First-principles data

transition state for conversion of WOCl2I2 and HI into WOClI3 and HCl by homogeneous vapor-phase protonolysis, S = 0 pathway; ωB97X-D3(BJ); W-Cl distance (breaking bond): 2.55 Å; W-Cl Mayer bond order (breaking bond): 0.68; H-I distance (breaking bond): 1.71 Å; H-I Mayer bond order (breaking bond): 0.72; W-I distance (forming bond): 2.93 Å; W-I Mayer bond order (forming bond): 0.51
glassy CaMgSi2O6, one Ar atom, lowest-energy interstitial site of one cell, centre 2.84 Å from the nearest pristine host atom, shortest contact with the host Ar···O 2.93 Å; rev-vdW-DF2 on r²SCAN+rVV10 geometries (remark: not checked against measurements; a learned potential made the glass); solution energy (from the free gas, negative if bound): -0.08 eV
pristine (001) facet of m-HfO2, F atom (bonded to C, and to Hf of the surface; F-C 1.43 Å, F-surface Hf 2.43 Å) of intact adsorbed hexafluorobutadiene, surface coverage 0.95 nm⁻²; HSE06 ΔSCF on r²SCAN+rVV10 geometries (remark: its lab check passed, but had no case like this; the surface is metastable, as it has a lower form; at best metastable, as a reacted form is lower; a bond of the surface opens); core-level F 1s binding energy (from the vacuum level of the adsorbate-free surface, calibrated to one measured line): 692.93 eV
pristine am-Al2O3 surface, reacted CF2 (split into CF (on Al and O) and F (on Al)), surface coverage 0.90 nm⁻²; r²SCAN on r²SCAN+rVV10 geometries (remark: one small patch, and a learned potential made the glass; other products may be lower); shift of the vacuum level by the adsorbate (relative to the adsorbate-free surface): 0.41 eV